{"compound": "Si diffusion along the coincidence interface of Ir(111) with Si-terminated 3C-SiC(111)", "system": "4:3 coincidence cell, rotation angle 30°, SiC strained by 1.9% and 1.9%", "method": "RPBE", "remark": "the same calculation in r2SCAN missed its lab check; an idealized interface", "relative energy of substitutional Si, referenced to the most stable Si state there [eV]": 0.00, "energy difference between the substitutional Si–vacancy pair on Ir sites and the most stable state of Si there [eV]": 1.08, "relative stability of the Si interstitial/interstitialcy (energy above the lowest-energy Si state there) [eV]": 2.39}
{"compound": "Si grain-boundary diffusion in the (11-23)[1-100] symmetric tilt GB of HCP Ru", "method": "DFT (r2SCAN)", "remark": "this method missed its lab check", "relative energy of substitutional Si, referenced to the most stable Si state there [eV]": 0.00, "energy difference between the substitutional Si–vacancy pair on Ru sites and the most stable state of Si there [eV]": 1.29, "relative stability of the Si interstitial/interstitialcy (energy above the lowest-energy Si state there) [eV]": 0.69}
{"compound": "Si transport along the Σ9 (221) symmetric [1-10]-tilt grain boundary in face-centered cubic Rh", "method": "DFT (r2SCAN)", "remark": "this method missed its lab check", "relative energy of substitutional Si, referenced to the most stable Si state there [eV]": 0.00, "energy difference between the substitutional Si–vacancy pair on Rh sites and the most stable state of Si there [eV]": 1.21, "relative stability of the Si interstitial/interstitialcy (energy above the lowest-energy Si state there) [eV]": 0.03}